When a sheet of SnZnTe2 (space group P63mc) (1 layer) is calculated with r²SCAN+D3(BJ), the cleavage energy is 0.3 J/m2.

When a sheet of HfPt4S4Se6 (space group Cm) (layer count 2) is calculated with MACE-MPA-0+D3(BJ) (machine-learned potential), the cleavage energy is 0.6 J/m2.

When a sheet of NbSiSe (space group P4/nmm) (layer count 3) is calculated with r²SCAN+D3(BJ), the cleavage energy is 0.5 J/m2.